Computed values

Formula, Symmetry, System, measured, Theory, Remark, Calculated band-gap energy [eV]
C16H14IN3Se2, No. 1, -, -, HSEsol, -, 3.28
VHfS3Te, No. 156, -, -, r2SCAN+SOC, -, 0.00
Sr2CoH5, I4mm, on the lattice of Sr2IrH5, -, PBE0, -, 1.62
Sr2GeO2Te2, No. 12, -, -, B3PW91, -, 1.77
Xe, No. 194, pressurized to 1.5 GPa, "Xe (solid, Fm-3m) at ambient pressure: band gap = 9.28 eV (exciton absorption spectrum)", HSE06+D3, -, 7.49
SnHfWS6, P3m1, -, -, rMS-RPBEl, -, 0.00
ordered Cd0.75Zn0.25Se0.25Te0.75, No. 156, -, -, HSE06, -, 1.26
ordered Ge1.5Si1.5C, No. 6, "+1.5% biaxial strain in (001), no Poisson relaxation", -, AM05, -, 0.00
GaAgTe2, No. 122, (001)-plane biaxial strain: +1%, "unstrained GaAgTe2 (chalcopyrite, I-42d): band gap = 1.32 eV (298 K, direct)", HSE06, -, 1.16
TeSe, P1, -, "Se0.5Te0.5 (alloy, P3121): optical gap = 0.75 eV (approximate, nominal composition, optical absorption)", revPBE0, "doubtful: the step to a band edge, which was taken from another method's bands, may not hold here", 1.82
Al5Ti4Ir, No. 123, -, -, BEEF-vdW, -, 0.00
Ti3Al7, C2/m, -3.6% biaxial strain in the (001) plane, -, r²SCAN, -, 0.00
InLaS2, No. 166, (0001)-plane biaxial strain: -3%, -, GW (G0W0@PBEsol), -, 2.03
Al3CuAg4, No. 10, -, -, HSE03, -, 0.00
Mn3CrV2, No. 166, in the unit cell of Mo2CrMn3, -, TM, -, 0.00
wurtzite-kesterite ZnCu2SiS4, -, -, "ZnCu2SiS4 (α, orthorhombic): band gap = 3.25 eV", GW (G0W0@r2SCAN), -, 2.66